DFT results

When In5P3Sb2 (space group Cm) (+1.2% biaxial strain in the (001) plane) is calculated with r2SCAN+rVV10, the strain energy per atom is 2.319 meV per atom and the mean in-plane stress (negative in compression) is 1.090 GPa.